Computed values

We ran HSE on the (001) surface of Ba2CaIn2P4 (space group C2/m) (ending in Ba over P, from the bulk band edges) (remark: The ionisation energy lies outside the usual range, so it may be wrong) and found that its electron affinity is 0.77 eV.
When the (10-1) surface of CaS3O10 (space group P21/c) (top layer half a plane of O, then half a plane of O, O, S3O2, CaO4, 2 O, CaO4, S3O2, O and 2 O, from the bulk band edges) is calculated with HSE, the electron affinity is 2.33 eV.
We ran HSE on the (010) surface of Zr3O3N2 (space group Cm) (top layer Zr3O3N2, then Zr3O3N2, from the bulk band edges) and found that its electron affinity is 1.94 eV.
We ran HSE on the (101) surface of MgB4 (magnesium tetraboride) (space group Pnma) (top layer B, then Mg, from the bulk band edges) and found that its electron affinity is 1.92 eV.
We ran HSE on the (001) surface of Hf3GeO8 (space group I-42m) (top layer 2 O, then HfGe, from the bulk band edges) and found that its electron affinity is 2.37 eV.
We ran HSE on the (010) surface of Y2AlCrO6 (space group P21/c) (top layer 2 O, then Y, from the bulk band edges) and found that its electron affinity is 1.56 eV.
We ran r²SCAN on the (01-15) surface of delafossite AgScO2 (space group R-3m) (top layer half a plane of Ag, then O, from the bulk band edges) and found that its electron affinity is 2.52 eV.
When the (10-14) surface of RbScO2 (space group R-3m) (top layer O, then RbSc, from the bulk band edges) is calculated with r²SCAN, the electron affinity is -0.01 eV.